[DFT (r2SCAN)] K2SeO4 (Pnma, #62): electron mass (along b) = 0.58 m_e, electron mass (along a) = 0.60 m_e, electron mass (along c) = 0.61 m_e